amorphous Ga2O3, reaction Ga-O + HF → Ga-F + H-O of one molecule with one Ga-O bond, at one 1.84 Å bond picked as typical, with the attacked Ga bonded to 5 O, and the leaving O to 3 Ga at angles of 99° and 129° to the bond, before the molecule comes by r2SCAN+rVV10 (remark: a learned potential made the glass) => net atomic charge on the attacked Ga (Bader) 1.94 e, q_Bader(leaving O) -1.28 e